Calculated properties

Compound  Space group  Case  measured  Theory  Remark  Result
La2SrS2F4  I4/mmm  -0.5% equibiaxial strain in (001)  -  GW (G₀W₀@HSE06)  -  calculated smallest direct gap 3.590 eV
GaSiS  R-3m  lattice parameters set to GaGeS values  -  optPBE-vdW  -  calculated smallest direct gap 0.567 eV
KBiW2O8  I-4  on the lattice of AgBiW2O8  -  DD-r2SCANH+SOC  -  calculated smallest direct gap 4.843 eV
body-centered tetragonal ZnO  -  +0.8% [001] uniaxial strain  unstrained ZnO (wurtzite, P63mc): band gap = 3.37 eV  evGW0@r2SCAN  -  calculated smallest direct gap 2.756 eV
Mg2C3  C2/m  +1.5% equibiaxial strain in (100)  -  DFT (PBEsol)  -  calculated smallest direct gap 2.135 eV
HfCuAgSe3  Cmcm  -  -  DFT (PBEsol)  -  calculated smallest direct gap 0.189 eV
CdMg3S4  Pmm2  -  -  HSE12  -  calculated smallest direct gap 4.010 eV
MgCd2HgSe4  I-42m  +2.4% biaxial strain in the (001) plane  -  DD-r2SCANH  -  calculated smallest direct gap 1.757 eV
Li3ClI2  Imm2  -  -  hybrid DFT (HSE06)  -  calculated smallest direct gap 5.265 eV
In2MgSe2Te2  P1  -  -  DFT (r2SCAN)  -  calculated smallest direct gap 1.591 eV
Ga3Al3P2Sb4  P3m1  +0.75% uniaxial strain along [11-20]  -  hybrid DFT (HSE06)  -  calculated smallest direct gap 0.177 eV
CdPb4STe4  R-3m  +1% [1-100] uniaxial strain  -  r2SCAN0+SOC  -  calculated smallest direct gap 1.043 eV; energy relative to the unstrained cell -0.285 meV/atom; uniaxial stress, positive in tension -0.020 GPa
MgCd5S4Se2  P-3m1  -  -  hybrid DFT (HSE06)  -  calculated smallest direct gap 1.052 eV
Sn2BaO3  C2/c  applied [001]–[010] shear of +0.75%  -  vdW-DF2  -  calculated smallest direct gap 1.808 eV
ZnWO4  P2/c  -1% uniaxial strain along [010]  -  r2SCAN+SOC  -  calculated smallest direct gap 3.341 eV
Cd3MgSeTe3  Pm  -  -  DFT (r2SCAN)  -  calculated smallest direct gap 1.141 eV
Al5GaAs6  P3m1  -  -  hybrid DFT (HSE06)  -  calculated smallest direct gap 2.192 eV
Cd2KCsAs2  P-3m1  -  -  r2SCANh  -  calculated smallest direct gap 0.646 eV
ThCaRb2O4  P2/m  ε_biax = +3.6% in the (010) plane, all other strains zero  -  HISS  -  calculated smallest direct gap 5.019 eV
Zn3Cd4Se7  R3m  -  -  revPBE0+SOC  -  calculated smallest direct gap 2.224 eV
Zn2OS  I-42d  ε_biax = -3.6% in the (100) plane, all other strains zero  -  AM05  -  calculated smallest direct gap 1.620 eV
NbAu3Se2Te2  Cmm2  lattice parameters set to Ag3NbSe2Te2 values  -  DD-r2SCANH  -  calculated smallest direct gap 2.043 eV
Zn3Cd2Se3Te2  R3m  -0.5% equibiaxial strain in (11-20)  -  DFT (PBEsol)  doubtful: the gap is so narrow that the bands may be crossed or inverted  calculated smallest direct gap 0.021 eV
GeSiO4  P21/c  -  -  hybrid DFT (HSE06)  -  calculated smallest direct gap 5.218 eV
ZnBa2Te2F2  P-4m2  applied [001]–[100] shear of +1.12%  -  HISS  -  calculated smallest direct gap 2.702 eV
Na2Li2ZrO4  C2/m  -  -  DFT (LDA)  -  calculated smallest direct gap 3.554 eV
SnCdRbKCl6  R3  -  -  DFT (LDA)  -  calculated smallest direct gap 2.603 eV
Sc2Cl2I3Br  P1  -  -  rVV10  -  calculated smallest direct gap 1.913 eV
Bi2Ba3O5Se  P4/mmm  lattice parameters set to Ba3In2O5Se values  -  evGW@r2SCAN  -  calculated smallest direct gap 2.221 eV
InCu2BS4  I-4  -  -  hybrid DFT (HSE06)  -  calculated smallest direct gap 2.471 eV
Al3InP4  Amm2  at p = 3 GPa  -  hybrid DFT (HSE06)  -  calculated smallest direct gap 2.118 eV
GaIn3Se2S2  R3m  -1.5% [11-20] uniaxial strain  -  r2SCAN-L  -  calculated smallest direct gap 1.085 eV